Calculated properties

With r2SCAN meta-GGA, we obtain for Sr2LaBiO6 (P21/c) an average on-site IFC (Sr) of 101 N/m, an average on-site IFC (La) of 208 N/m, an average on-site IFC (Bi) of 460 N/m and an average on-site IFC (O) of 135 N/m.